DFT results

Ga4AlBP4Sb2 (Cm) was studied in hybrid DFT (HSE06), where its calculated band gap equals 1.49 eV.